LC-ωPBE-D3(BJ)/SMD//B3LYP-D4 gives the aqueous cleavage of the Si-N bond of Si(NH2)3-NH2 (a cluster model of silicon nitride) by water (helped by H3PO4) (3 further explicit waters, etchant at 1 mol/L, associative path) (remark: this method missed its lab check) a Gibbs energy of the fourth intermediate relative to the separated reactants (adduct, 25 °C) of -83.5 kJ/mol.

r2SCAN-D4/SMD//B3LYP-D4 gives aqueous Ge–N bond cleavage by H2O2 (O–O bond intact) in the GeF3-NH2 cluster model of an oxidized germanium nitride surface (3 further explicit waters, etchant at 1 mol/L, associative path) (remark: this method missed its lab check) a Gibbs energy of the fourth intermediate relative to the separated reactants (adduct, 25 °C) of -81.3 kJ/mol, a Gibbs energy of the fifth transition state relative to the separated reactants (Ge-N breaks and H transfer, 25 °C) of -3.8 kJ/mol and a Gibbs energy of the product complex relative to the separated reactants (25 °C) of -78.0 kJ/mol.